gaseous BCl2(OtBu) by PBE0-D3(BJ) → d(B-Cl), centre to ligand 1.768 Å, d(B-O), centre to ligand 1.324 Å, intrinsic atomic orbital (IAO) charge of the central B atom 0.34 e, Bader partial charge on the B centre 2.18 e
gaseous BCl(NH3)⁻, doublet, in loosely held pieces, anion of: amminechloroboron by ωB97X-D3(BJ) (remark: the ion is at best metastable) → B–Cl distance 4.217 Å, B–N distance 1.596 Å
gas-phase RhCl3···BH3 adduct formed prior to ligand exchange to RhHCl2 and BH2Cl, singlet by ωB97X-D3(BJ) → boron–chlorine distance for the bond that the reaction forms 3.41 Å, B–Cl Mayer BO (bond made in the reaction) 0.00
gaseous BCl(OtBu)⁻, singlet, in loosely held pieces, anion of: (tert-butoxo)chloroboron by ωB97X-D3(BJ) → B–Cl distance 6.437 Å, B–O distance 1.263 Å
gas-phase RuCl2(CO)3···BH3 adduct formed prior to ligand exchange to RuHCl(CO)3 and BH2Cl, singlet by ωB97X-D3(BJ) → boron–chlorine distance for the bond that the reaction forms 3.30 Å, B–Cl Mayer BO (bond made in the reaction) 0.00
gaseous BCl(PH3)⁻, doublet, rearranged, anion of: chloro(phosphine)boron by ωB97X-D3(BJ) → B–Cl distance 1.874 Å, B–P distance 1.931 Å
transition state of the gas-phase ligand metathesis of BCl3 with SiH2Cl2 yielding BHCl2 and SiHCl3, singlet path by ωB97X-D3(BJ) → r_B–Cl (breaking bond) 1.91 Å, order of the breaking boron-chlorine bond from Mayer analysis 0.86, r_Si–H (breaking bond) 1.65 Å, order of the breaking silicon-hydrogen bond from Mayer analysis 0.49, r(B–H) for the bond being formed 1.30 Å, Mayer bond order of the developing boron–hydrogen bond 0.48
an intermediate of the gas-phase ligand exchange CoCl2 + BH3 → CoHCl + BH2Cl, quartet, with both the old and the new bonds by ωB97X-D3(BJ) → boron–chlorine distance for the bond that the reaction forms 1.94 Å, B–Cl Mayer BO (bond made in the reaction) 0.80
transition state of the gas-phase ligand metathesis of SiCl4 with BH3 yielding SiHCl3 and BH2Cl, singlet path by ωB97X-D3(BJ) → r(B–Cl) for the bond being formed 1.94 Å, Mayer bond order of the developing boron–chlorine bond 0.74
gaseous BCl2(NH2)⁻, doublet, anion of: aminodichloroborane by ωB97X-D3(BJ) (remark: the ion is at best metastable) → B(center)–Cl(ligand) distance 1.882 Å, B–N distance 1.485 Å, Cl-B-Cl bond angle 112 degrees, Cl–B–N angle 111 degrees
reactant complex of the gas-phase ligand exchange Ni(tmeda)Cl2 + BH3 → NiH(tmeda)Cl + BH2Cl, triplet; tmeda: tetramethylethylenediamine by ωB97X-D3(BJ) → boron–chlorine distance for the bond that the reaction forms 2.06 Å, B–Cl Mayer BO (bond made in the reaction) 0.62
gaseous BClI2⁻, doublet, anion of: chlorodiiodoborane by ωB97X-D3(BJ) → B–Cl distance 1.819 Å, B(center)–I(ligand) distance 2.219 Å, Cl–B–I angle 113 degrees, I-B-I bond angle 112 degrees
the product complex of the gas-phase ligand exchange TiCpCl3 + BH3 → TiHCpCl2 + BH2Cl, singlet by ωB97X-D3(BJ) → boron–chlorine distance for the bond that the reaction forms 1.81 Å, B–Cl Mayer BO (bond made in the reaction) 1.12
gaseous BCl2I, name: dichloroiodoborane by ωB97X-D3(BJ) → B(center)–Cl(ligand) distance 1.735 Å, B–I distance 2.108 Å, Cl-B-Cl bond angle 120 degrees, Cl–B–I angle 120 degrees
gaseous BCl2(NHMe), name: dichloro(methylamino)borane by ωB97X-D3(BJ) → B(center)–Cl(ligand) distance 1.766 Å, B–N distance 1.385 Å, Cl-B-Cl bond angle 119 degrees, minimum Cl-B-N angle 119 degrees, maximum Cl-B-N angle 122 degrees
the transition state of the gas-phase ligand exchange BCl3 + AlI3 → BCl2I + AlClI2, singlet path, step 1 of 2 by ωB97X-D3(BJ) → B–Cl separation for the bond that undergoes scission in the reaction 1.85 Å, Mayer bond order of the B–Cl bond broken in the reaction 0.96, Al–I separation for the bond that undergoes scission in the reaction 2.50 Å, Mayer bond order of the Al–I bond broken in the reaction 0.99, boron–iodine distance for the bond that the reaction forms 2.81 Å, B–I Mayer BO (bond made in the reaction) 0.34
gas-phase IrCl(CO)3···BH3 adduct formed prior to ligand exchange to IrH(CO)3 and BH2Cl, singlet by ωB97X-D3(BJ) → boron–chlorine distance for the bond that the reaction forms 3.81 Å, B–Cl Mayer BO (bond made in the reaction) 0.00
gaseous BCl(NEt2)⁺, singlet, cation of: chloro(diethylamido)boron by ωB97X-D3(BJ) → B–Cl distance 1.638 Å, B–N distance 1.321 Å, Cl–B–N angle 180 degrees
gaseous BCl2(NHEt) by PBE0-D3(BJ) → d(B-Cl), centre to ligand 1.763 Å, d(B-N), centre to ligand 1.383 Å, intrinsic atomic orbital (IAO) charge of the central B atom 0.23 e, Bader partial charge on the B centre 2.13 e
gaseous BCl(NEtMe)⁻, singlet, anion of: chloro(ethylmethylamido)boron by ωB97X-D3(BJ) → B–Cl distance 1.969 Å, B–N distance 1.439 Å, Cl–B–N angle 107 degrees
reactant-side complex (gas-phase protolysis, BCl3 + NH3 → BCl2NH2 + HCl), singlet by ωB97X-D3(BJ) → B–Cl separation for the bond that undergoes scission in the reaction 1.83 Å, Mayer bond order of the B–Cl bond broken in the reaction 1.18, H–N separation for the bond that undergoes scission in the reaction 1.02 Å, Mayer bond order of the H–N bond broken in the reaction 0.94, boron–nitrogen distance for the bond that the reaction forms 1.62 Å, B–N Mayer BO (bond made in the reaction) 0.82
gaseous BCl(OH2)⁻, doublet, anion of: aquachloroboron by ωB97X-D3(BJ) (remark: the ion is at best metastable) → B–Cl distance 1.855 Å, B–O distance 3.107 Å, Cl–B–O angle 142 degrees
ligand-transfer intermediate in the gas-phase reaction Ti(CH3)Cl3 + BH3 → TiH(CH3)Cl2 + BH2Cl, singlet, with both the old and the new bonds by ωB97X-D3(BJ) → boron–chlorine distance for the bond that the reaction forms 1.91 Å, B–Cl Mayer BO (bond made in the reaction) 0.85
gaseous BCl(NMe3), name: chloro(trimethylamine)boron by ωB97X-D3(BJ) → B–Cl distance 1.823 Å, B–N distance 1.719 Å, Cl–B–N angle 103 degrees